{"compound": "zincblende GaP", "space_group": "F-43m, #216", "system": "(Si_Ga–Si_Ga) defect complex, charge +1, spin 1/2, about C2v symmetry", "method": "r2SCAN on HSE06 geometries", "sum of Ga atomic spin populations [electrons]": 0.23, "sum of P atomic spin populations [electrons]": 0.43, "sum of Si atomic spin populations [electrons]": 0.33}